Calculated properties

Crystal, Symmetry, System, Functional, Remark, Result
pristine GaN (10-10) facet, -, "C atom (in C5HF6O2; bonded to O and 2 C, and to N of the surface) of reacted hexafluoroacetylacetone (enol) (split into C5HF6O2 (on Ga and N) and H (on N)), coverage 1.01 per nm²", r2SCAN on r2SCAN+rVV10 geometries, other products may be lower, "Bader charge on C in the ground state 0.96 e; net Bader charge of the core-ionized carbon atom, core-hole charge included -0.13 e; Bader electrons gained by the adsorbate upon core-hole creation (overestimates the charge transfer) 0.62"
clean tungsten (110) surface, -, "ordered monolayer of the phosphonic acid C6H2F5O3P (R-PO(OH)2 → RPO3H* + ½ H2, R = pentafluorophenyl)", rev-vdW-DF2, "not checked against measurements; a small difference, which magnifies errors", "incremental reaction energy per added molecule (2.83 → 3.54 nm⁻², negative if exothermic) -3.4 eV; incremental reaction energy per added molecule (3.54 → 4.04 nm⁻², negative if exothermic) -4.1 eV"
rutile (titanium dioxide), -, "technetium replacing titanium, charge -1, spin 1, about D2h symmetry, nucleus: O with 3 Ti at 1.93 to 1.99 Å, 5.39 Å from the atom with the most spin, mean of 4 alike", r2SCAN on HSE06 geometries, in a test radical the isotropic part was over 25% off the all-electron value, a_iso(¹⁷O) -0.29 MHz; A_dip(¹⁷O) (A∥ = A_iso + 2A_dip) -0.19 MHz
amorphous In-Zn oxide (In:Zn = 1:3), -, "In atom (with a share of the trapped electrons; neighbours O at 2.08, 2.09 and 2.17 Å; nearest metal In at 3.04 Å; 1.5 Å from the defect) at an O vacancy (charge 0; the missing O was bonded to 2 In and 2 Zn; nearest metals In at 1.5 Å, In at 2.0 Å, Zn at 2.5 Å, Zn at 2.9 Å and Zn at 3.0 Å)", r2SCAN ΔSCF, not checked against measurements; a learned potential made the glass; includes a lasting rearrangement of the glass, In 3d XPS binding energy shift vs. the mean over In atoms in the defect-free film -0.59 eV
H-capped Si(111) (one H per top Si) after extra H uptake of 1.7 per nm², -, "recoil ejection of H from the surface, kick along the outward normal to the H atom, which has 1 H-Si bond to the surface and is outermost, 1.15 nm² cell at 0 K, one trajectory after a recoil of 3.591 eV", r2SCAN molecular dynamics, -, "peak pull-back force F_max(H) 2.90 eV/Å; H height change z − z_0 at the peak restoring force 0.53 Å; angle between the flight direction and the surface normal as the H comes clear 0 degrees; E_kin,∥(H) on clearing the surface 0.00 eV; slab kinetic energy as the H atom clears the surface 0.03 eV; maximum substrate atom displacement at the moment of H escape 0.07 Å"
monoclinic zirconia, P2₁/c, "fluorine replacing oxygen adjacent to titanium replacing zirconium, charge 0, spin 1/2, on the O site with 3 Zr at a mean 2.09 Å, about C1 symmetry, nucleus: Zr with 7 O at 2.06 to 2.29 Å, 3.38 Å from the atom with the most spin", PBEsol on HSE06 geometries, hardly checked against measurements for such a metal; the isotropic part is numerically unsure by about 3 MHz; the isotropic part lacks core polarization, ⁹¹Zr isotropic hyperfine coupling constant -5.70 MHz
single W adatom on Mo(110) with 0.25 ML Sb substituted into the top layer, -, -, GGA-PBEsol, "not checked against measurements; the adatom is metastable, as it's lower once it enters or rearranges the surface; it may sink or react before it hops; the adatom is partly embedded, or the surface buckles under it; the added element's arrangement is assumed", adatom–substrate atom exchange barrier 0.309 eV
non-crystalline GeS₂, -, "reaction S-S + H2O → S-OH + H-S of one molecule with one S-S bond, at one 2.06 Å bond picked as typical, with the attacked S bonded to 1 S and 1 Ge, and the leaving S to 1 S and 1 Ge at an angle of 102° to the bond, with the molecule beside it, before it reacts", r2SCAN+rVV10, a learned potential made the glass, interatomic distance between the attacked and leaving sulfur atoms 2.05 Å; distance from the molecule-derived O to the attacked S site 3.15 Å; separation between the incoming molecule's O and the transferred H 0.97 Å; S(leaving)–H(transferred) distance 3.66 Å
HfZrO₄ (HZO), Pc, "aluminum replacing hafnium adjacent to tungsten replacing hafnium, polar orthorhombic phase, Hf and Zr in alternate (001) planes, charge 0, spin 1/2, about C1 symmetry, nucleus: W with 7 O at 1.89 to 2.29 Å, part of the defect and with the most spin", HSE, "transition-metal guests' couplings missed their lab check; much of the isotropic part may be the PAW potential's error; the PAW potential made test molecules' isotropic parts too large; the orbital term is left out, and may be large; the isotropic part lacks core polarization; in a test radical the isotropic part was over 25% off the all-electron value", isotropic hyperfine parameter a for ¹⁸³W -179 MHz
amorphous InGaZnO4 of low density (5.53 g/cm³), -, "O atom (of a hydroxyl; neighbours In at 2.09 Å (which has 5 O), In at 2.18 Å (5 O); H at 0.968 Å; 0.97 Å from the defect) at interstitial H (charge +1; as a hydroxyl; nearest metals In at 2.5 Å, In at 2.6 Å, Ga at 2.9 Å, In at 3.2 Å and In at 3.5 Å)", r2SCAN ΔSCF, "a learned potential made the glass; without the cell's charged background, about 0.2 eV higher per unit of positive charge", O 1s XPS binding energy shift vs. the mean over O atoms in the defect-free film 1.68 eV
reaction MoH2Cp2* → MoH2(Cp)* + (Cp)* on Mo/N-terminated β-Mo2N(001), -, -, r2SCAN+rVV10//rev-vdW-DF2, "the same calculation in rev-vdW-DF2 missed its lab check; an adsorbate's ring lies on the surface, and has nearly left its metal; it probably has a faster way to split", forward activation barrier from the adsorbed reactant 0.13 eV
IrSi (iridium monosilicide), Pnma, "vacancy-mediated beryllium diffusion, on Si's site, paired with a vacancy of Si, axes b < a < c", optB86b-vdW on r2SCAN geometries, the same calculation in r2SCAN missed its lab check, diffusion activation energy at constant vacancy concentration 0.69 eV
cubic yttrium oxide, -, "silicon replacing yttrium adjacent to the oxygen vacancy, charge 0, spin 1/2, on the Y site with 6 O at a mean 2.28 Å, about C1 symmetry, nucleus: Si with 2 O at 1.68 to 1.69 Å, part of the defect and with the most spin", PBEsol on HSE06 geometries, this charge is never the stable one; the isotropic part lacks core polarization, Fermi-contact hyperfine coupling a for silicon-29 19.0 MHz; anisotropic HF interaction constant b for ²⁹Si (defined by A∥ = a + 2b) -40.9 MHz
gas-phase abstraction Sc(Me-amd)Cp2 + OH → Sc(CH3NC(CH2)NCH3)Cp2 + H2O, -, "Me-amd: N,N'-dimethylacetamidinate", PBE0-D3(BJ)//ωB97X-D3(BJ), the same calculation in ωB97M-V missed its lab check on activation energies, "enthalpy of activation at 298 K (doublet pathway, from separated reactants) -16.7 kJ mol⁻¹"
the aqueous cleavage of the Y-O bond of Y(OH)F(H2O)-OY(OH)2(H2O) (a cluster model of Y2O3) by HF with H3O⁺, -, "3 further explicit waters, etchant at 1 mol/L, its parts already together, a path on which the metal first binds the new group", r2SCAN-D4/SMD//B3LYP-D4, "this method missed its lab check; includes the metal's uptake of water; the metal may hold too few waters; forms with a further bridge, which can be much lower, were left out", ΔG of the reactant complex vs. separated reactants (25 °C) -190.0 kJ mol⁻¹
clean Pd(111) surface after uptake of 1.3 F atoms/nm², -, "reaction 1/2 F2(g) → F(surface), 0.79 nm² cell", rev-vdW-DF2//r2SCAN+rVV10, r2SCAN+rVV10 missed its lab check; its electronic state is in doubt; r2SCAN+rVV10's magnetism here may be an artefact, ΔE_r averaged over coverage from 0 to this value -2.16 eV
amorphous In-Ga-Zn-O (In:Ga:Zn = 1:4:1), -, "O atom (bonded to 2 Ga and 1 Zn; 2.71 Å from the defect) at an O vacancy holding one H (charge +1; as H on metal; the missing O was bonded to 3 Ga and 1 Zn; nearest metals Ga at 1.8 Å, Ga at 2.0 Å, Ga at 2.4 Å, Zn at 2.6 Å and Ga at 3.6 Å)", HSE06 on r2SCAN geometries, such values missed their lab check; a learned potential made the glass, ¹⁷O quadrupolar coupling constant C_Q 5.12 MHz
the aqueous cleavage of the Si-N bond of Si(NH2)2(OH)-NHSiH3 (a cluster model of silicon nitride) by HF, -, "4 further explicit waters, etchant at 1 mol/L, associative path", ωB97M-V/SMD//B3LYP-D4, "this method missed its lab check; probably overstates the barrier, as another protonated group would leave first; ωB97M-V's Si-N barriers are far below those from measured etch rates", electronic part (gas phase) of the Gibbs activation barrier at 25 °C 64.4 kJ mol⁻¹; continuum solvation term of the activation Gibbs energy ΔG‡ at 25 °C 6.0 kJ mol⁻¹; ZPE correction to the activation free energy at 25 °C -15.0 kJ mol⁻¹; thermal enthalpy component of the free energy barrier at 25 °C -1.5 kJ mol⁻¹; −TΔS‡ at 25 °C 3.1 kJ mol⁻¹
amorphous Ga-Zn-O with Ga:Zn = 1:1, -, "O atom (bonded to 1 Ga and 2 Zn; 3.27 Å from the defect) at interstitial H (charge -1; as a hydroxyl; nearest metals Ga at 2.4 Å, Zn at 2.5 Å, Zn at 2.5 Å, Ga at 2.8 Å and Ga at 3.0 Å)", r²SCAN, "not checked against measurements; a learned potential made the glass; metals trap two of the electrons; without the cell's charged background, about 0.2 eV higher per unit of positive charge; with the core hole its sign may differ", initial-state contribution to the O 1s binding energy shift from the average over O atoms in the defect-free film 0.30 eV; initial-state O 1s core-level shift (CLS) from the same atom's binding energy in the pristine structure 0.03 eV
unsupported (001) nanosheet comprising 6 cationic layers of t-HfO₂ (P42/nmc), -, "indexed on a 3.6 × 3.6 × 5.2 Å cell, with 4 H2O taken up on each face per 25 Å² cell", r2SCAN+rVV10, the same calculation in HSE06 missed its lab check; it may have no barrier to the lower form; some molecules are loosely bound and turn easily; sensitive to the arrangement of H; only metastable; the k-mesh can miss a band edge, ionisation energy from the bulk band edge (mean of both faces) 7.54 eV
amorphous In-Ga-O with In:Ga = 1:2, -, "Ga atom (bonded to 4 O at 1.79 to 1.90 Å), defect-free, quenched sample 6", HSE06 on r2SCAN geometries, "such values missed their lab check; a learned potential made the glass; the sign means little, as η is near 1", ⁷¹Ga QCC (C_Q) -29.1 MHz
AlN (aluminum nitride), -, "gallium replacing aluminum adjacent to the nitrogen vacancy, charge +2, spin 1/2, about Cs symmetry, nucleus: Al with 3 N at 1.82 Å, 3.63 Å from the atom with the most spin", r2SCAN on HSE06 geometries, -, ²⁷Al nuclear quadrupole coupling constant (NQCC) 27.0 MHz; net spin within the atom's Voronoi cell 0.058 electrons
CHCHCHCHC* + O* → CCHCHCHC* + OH* on Pt(111), -, -, rev-vdW-DF2, not checked against measurements, reaction energy at infinite separation of the adsorbed species -0.13 eV
aqueous species Ce(C₃H₆NO₂)(H₂O)₆²⁺, -, "distorted dodecahedral, doublet, ligand bound by 2 carboxyl O; ligand, in any protonation state: β-alaninate", ωB97M-V/SMD//B3LYP-D4 with no outer waters, -, highest occupied molecular orbital (HOMO) energy -9.082 eV; lowest unoccupied molecular orbital (LUMO) energy (state may be diffuse) 0.254 eV; solvation energy from a continuum solvent model -921.6 kJ mol⁻¹; electric dipole moment μ (centre-of-mass origin) 16.31 D
the aqueous oxidation of the Ge-Ge bond of GeH2(OH)-GeH3 (a cluster model of germanium) by H2O2 with F⁻, -, "3 further explicit waters, etchant at 1 mol/L, its parts already together, one-step oxidation", ωB97M-V/SMD//B3LYP-D4, this method missed its lab check; ωB97M-V's barriers for Ge and SiGe are far above those from measured etch rates, electronic part (gas phase) of the Gibbs activation barrier at 25 °C 5.2 kJ mol⁻¹; continuum solvation term of the activation Gibbs energy ΔG‡ at 25 °C 83.8 kJ mol⁻¹; ZPE correction to the activation free energy at 25 °C -5.7 kJ mol⁻¹; thermal enthalpy component of the free energy barrier at 25 °C 1.4 kJ mol⁻¹; −TΔS‡ at 25 °C 48.5 kJ mol⁻¹
a-HfO₂-coated a-InGa₃Zn₂O₈, -, Ga atom (bonded to 2 O at 1.83 to 1.85 Å and 2 N at 1.87 to 1.99 Å; bonded to the added N; 1.0 Å into the amorphous InGa3Zn2O8 from the interface) at an O vacancy with 2 N in place of 2 O beside it (charge 0; 0.2 Å into the amorphous InGa3Zn2O8 from the interface) in a stack, r2SCAN ΔSCF on HSE06 geometries, atoms' shifts narrowly missed their lab check; one small model of the interface; includes a wider rearrangement of the stack; atoms move off their sites, XPS binding-energy shift of Ga 2p from the same atom's defect-free value -0.42 eV
(0001) face of β-Si₃N₄ bearing 6.0 NH₂ and 6.0 NH per 100 Å², -, "reaction N-H* + InCp → N-In* + CpH (first ligand exchange), 1.50 nm² cell", rev-vdW-DF2//r2SCAN+rVV10, not checked against measurements, "reactant adsorption energy (negative if bound) -0.38 eV; E(separated products) − E(separated reactants) 0.89 eV; ΔE_rxn (separated reactants → separated products, best site found) 0.82 eV; ΔE (separated reactants → adsorbed products, before desorption) 0.49 eV; desorption energy E_des of the gaseous product 0.39 eV"
Rh, Fm-3m, "step along [1-10] on the (110) surface, unreconstructed, one layer high, from the vicinal (5 5 -1) surface with terraces 9.4 Å wide", r2SCAN+rVV10 on rescaled PBEsol geometries, "run without spin, though a magnetic state lies lower; rough, as it depends on the slab's thickness; such dipoles came out smaller than the few measured ones", step dipole moment per repeat unit (positive when it reduces the work function) -0.060 D
"substitutionally Al-doped MgZnO₂ (Pmc21, 12.5% of Mg sites, 2.6×10²¹ cm⁻³)", -, "ordered alloy, periodic array of neutral dopants, at the undoped r2SCAN lattice, no spin-orbit coupling", r²SCAN, the same calculation in HSE06 missed its lab check, Fermi energy E_F above the valence-band maximum (VBM) 4.139 eV; blue shift of the absorption edge 1.508 eV; optical effective mass of the conduction electrons 0.601 m_e; intraband plasma frequency 2.46 eV
clean Ir(100) surface after uptake of 20.4 F atoms/nm², -, "reaction HF(g) → F(surface) + 1/2 H2(g), 1.18 nm² cell", r2SCAN+rVV10, "this method missed its lab check; a rebuilt layer, which a real surface needn't reach", ΔE_r averaged over coverage from 0 to this value 0.38 eV
GaSb (gallium antimonide), -, "oxygen replacing antimony, charge -1, O relaxed off the site", GGA-PBEsol, "from a small supercell, whose images affect the defect strongly; the host's gap nearly or wholly closes in this functional; sensitive to a small gap between the defect's levels", k_stretch(O–Ga) for the 2 nearest Ga neighbouring O or its starting site 5.3 eV/Å²; stretching constant k(O–Ga) for the 3rd nearest Ga among atoms neighboring O or its starting site 4.7 eV/Å²; O–Ga stretching force constant for the 4th nearest Ga among the neighbors of O and of its initial site 0.5 eV/Å²
protonolysis channel of the gas-phase RhCl(PF₃)₂ + HN(CH₃)₂ reaction leading to Rh(N(CH₃)₂)(PF₃)₂ + HCl, -, -, collision-limit rate theory on ωB97M-V//ωB97X-D3(BJ), "this method missed its lab check on rates; no saddle was found, and the real rate may be far lower; the pair may be trapped as a complex", "log10 per-collision reaction probability (upper bound, 100 °C, high-pressure limit) -11.8; log10 per-collision reaction probability (upper bound, 200 °C, high-pressure limit) -9.6; log10 per-collision reaction probability (upper bound, 300 °C, high-pressure limit) -8.2; log10 per-collision reaction probability (upper bound, 400 °C, high-pressure limit) -7.2"